First-principles data

HSE06 on r²SCAN geometries predicts that an In atom (bonded to 5 O; 3.22 Å from the defect) at an O vacancy holding one H (charge -1; as H on metal; the missing O was bonded to 2 In and 1 Ga; nearest metals Zn at 1.5 Å, In at 1.9 Å, Zn at 2.1 Å, Zn at 2.6 Å and Ga at 3.0 Å) in amorphous phase of InGaZnO₄ (270 K/ps quench) (remark: such values missed their lab check, which had only other elements; a learned potential made the glass; metals trap two of the electrons, and in HSE06 such forms are almost never as stable as charge +1; includes a lasting rearrangement of the glass) has a ¹¹⁵In quadrupolar coupling constant C_Q of 183 MHz.